First-principles data

Formula	Symmetry	System	Theory	Remark	Result	experiment
monoclinic CaCl4K2	C2/m	+2% biaxial strain in the (010) plane, other dimensions held	EV93	-	relative permittivity ε_r (electronic contribution, averaged over directions) 2.381; static refractive index n(0) averaged over directions 1.543	-
tetragonal BeCdTe4Zn2	P-42m	-	AM05	-	relative permittivity ε_r (electronic contribution, averaged over directions) 8.471; static refractive index n(0) averaged over directions 2.910	-
tetragonal GaGeKSe4	I-4	-	PBEsol	-	relative permittivity ε_r (electronic contribution, averaged over directions) 5.970; static refractive index n(0) averaged over directions 2.443; birefringence (n_e − n_o) -0.075	-
rhombohedral AlCOY	R-3m	-	PBEsol	doubtful	relative permittivity ε_r (electronic contribution, averaged over directions) 8.682; static refractive index n(0) averaged over directions 2.946	-
MgHg2Pb2S5	Imm2	-	PBEsol	doubtful	relative permittivity ε_r (electronic contribution, averaged over directions) 7.919; static refractive index n(0) averaged over directions 2.814	-
monoclinic AlBiCaO4	C2/m	-	r2SCAN	-	relative permittivity ε_r (electronic contribution, averaged over directions) 3.465; static refractive index n(0) averaged over directions 1.861	-
PbMg3Zn2Se6	Cm	-	PBEsol	-	relative permittivity ε_r (electronic contribution, averaged over directions) 7.407; static refractive index n(0) averaged over directions 2.722	-
monoclinic BaN2Sr4Te2	C2/m	-	r2SCAN	doubtful	relative permittivity ε_r (electronic contribution, averaged over directions) 5.742; static refractive index n(0) averaged over directions 2.396	-
trigonal N2TiZn	P3m1	-	r2SCAN+D3(BJ)-ATM	-	relative permittivity ε_r (electronic contribution, averaged over directions) 10.71; static refractive index n(0) averaged over directions 3.272	-
rhombohedral BiO6Sr2Ta	R-3	-	r2SCAN+D3(BJ)-ATM	-	relative permittivity ε_r (electronic contribution, averaged over directions) 4.992; static refractive index n(0) averaged over directions 2.234; birefringence (n_e − n_o) -0.037	-
cubic BaCaNbO6Sc	F-43m	-	PBEsol	-	relative permittivity ε_r (electronic contribution, averaged over directions) 5.135; static refractive index n(0) averaged over directions 2.266; birefringence (n_e − n_o) 0.000	-
monoclinic KLu2NbO6	C2/m	-	PBEsol	-	relative permittivity ε_r (electronic contribution, averaged over directions) 4.261; static refractive index n(0) averaged over directions 2.064	-
tetragonal Cs2Na2SeTe	P4mm	-	PBEsol	-	relative permittivity ε_r (electronic contribution, averaged over directions) 4.373; static refractive index n(0) averaged over directions 2.091; birefringence (n_e − n_o) -0.019	-
cubic AgBC4P4	P-43m	-	PBEsol	-	relative permittivity ε_r (electronic contribution, averaged over directions) 3.886; static refractive index n(0) averaged over directions 1.971; birefringence (n_e − n_o) 0.000	-
rhombohedral NaO6ScTi2	R3	-	SG4	-	relative permittivity ε_r (electronic contribution, averaged over directions) 5.666; static refractive index n(0) averaged over directions 2.380; birefringence (n_e − n_o) -0.152	-
ScIn2N3	Imm2	-	PBEsol	doubtful	relative permittivity ε_r (electronic contribution, averaged over directions) 7.211; directionally averaged lattice thermal conductivity κ_L at 300 K 45.49 W m-1 K-1; average κ_L at 300 K (isotopically pure) 45.73 W m-1 K-1; static refractive index n(0) averaged over directions 2.685	-
Na4H2O2BrCl	Pm	-	r2SCAN	-	relative permittivity ε_r (electronic contribution, averaged over directions) 2.450; static refractive index n(0) averaged over directions 1.565	-
orthorhombic BaO3Pb2	Immm	-	LDA	doubtful	relative permittivity ε_r (electronic contribution, averaged over directions) 8.892; static refractive index n(0) averaged over directions 2.982	-
Rb2PdAsP	P21/m	+2.4% biaxial strain in the (001) plane, other dimensions held	PBEsol	doubtful	relative permittivity ε_r (electronic contribution, averaged over directions) 7.290; static refractive index n(0) averaged over directions 2.700	-
orthorhombic Cl5CsGaK	Imm2	-	PBEsol	-	relative permittivity ε_r (electronic contribution, averaged over directions) 2.675; static refractive index n(0) averaged over directions 1.635	-
antiferroelectric NaCN	Pmmn	-	r2SCAN	-	relative permittivity ε_r (electronic contribution, averaged over directions) 2.199; static refractive index n(0) averaged over directions 1.483	NaCN (Fm-3m): refractive index = 1.452 (at 589 nm, 298 K)
orthorhombic CaO3	Aea2	+1.5% biaxial strain in the (001) plane, other dimensions held	AK13	-	relative permittivity ε_r (electronic contribution, averaged over directions) 2.704; static refractive index n(0) averaged over directions 1.645	-
orthorhombic O2Si	C2221	+1.2% shear strain between [100] and [010]	r2SCAN+D3(BJ)-ATM	-	relative permittivity ε_r (electronic contribution, averaged over directions) 2.153; static refractive index n(0) averaged over directions 1.467	unstrained O2Si (phase not stated): electronic permittivity = 2.37; unstrained O2Si (quartz, P3121): refractive index = 1.55 (average index)
LuGaNb2O8	Cm	-	PBEsol	-	relative permittivity ε_r (electronic contribution, averaged over directions) 4.578; static refractive index n(0) averaged over directions 2.140	-